crystal; system; functional; remark; shortest oxygen-molybdenum distance [Å]; Bader charge of the O solute [e]; change in grain boundary normal expansion with respect to the clean boundary [Å]
O at the Σ13 (510)[001] symmetric tilt grain boundary in bcc Mo; interstitial, 3.95 solute atoms per nm²; r²SCAN; the solute changed the boundary's structure; 2.02; -1.23; 0.16